Calculated properties

Within DFT-PBEsol, Mg2Co5O7 in Imm2 is found to have a formation energy of -1.2 eV per atom.

NbMoIr2Co4 in Cmmm was studied in SevenNet-0 (machine-learned potential), where its formation energy equals -0.2 eV per atom.

Within MS0, Sr2Ag2ZrSe4S in Cm, no. 8 is found to have a formation energy of -1.3 eV per atom.

Pb2Cd2SnS5 in I4mm was studied in GAM, where its formation energy equals -0.4 eV per atom.